First-principles data

According to HSE06, InGa<sub>5</sub>Sb<sub>6</sub> [P3m1] has a theoretical largest gap near E<sub>F</sub> of 0.423 eV and a theoretical electronic gap between occupied and empty levels of 0.423 eV.
At the MVS level, a Ga<sub>V</sub> center in MoVSe<sub>2</sub>Te<sub>2</sub> [P-6m2] (1 in 4) (remark: doubtful) shows a total magnetic moment per cell of 3.157 Bohr magnetons.
At the EAM (force field) level, the (10-11) face of Mo<sub>2</sub>Al [P-3m1] (4.4 Å film) shows a surface energy γ of 2.19 J m-2.
At the SG4 level, Sr2Ga3 [Cmcm] shows an atomic volume of 27.2 Å³ per atom.